| formula | symmetry | theory | volume [Å³ per atom] |
|---|---|---|---|
| NiPd$_{3}$In$_{2}$ | P$\bar{3}$m1 | HISS | 15.8 |